Simulation summary

bismuth at the Σ7 (321)[1̄11] symmetric tilt grain boundary in body-centered cubic molybdenum, energetically preferred site, 0.93 nm² of boundary area per solute atom; DFT (r2SCAN); r_min(Bi–Mo) measured from the solute: 2.78 Å; QTAIM charge of the Bi solute: -0.28 e; Voronoi volume of the Bi solute: 20.0 Å3